When monoclinic Ba$_{2}$SrCdGe$_{4}$Si (space group Cm) is calculated with r²SCAN (remark: doubtful: it includes the strain energy of another functional's geometry), the energy of mixing ΔE$_{mix}$ (reference states: Sr$_{3}$CdGe$_{4}$Si and Ba$_{3}$CdGe$_{4}$Si, both in space group Cm) is 3.772 meV per atom.